Simulation summary

Task: estimate the r²SCAN result for a regular Si-Si bond near the interface of SiO2 on Si(001) (model 2) (1.9 Å into the Si from interface 1) (remark: one site in one model; shallow levels aren't counted).
Answer: Fermi-level-independent charge state within the band gap of Si 0.00 e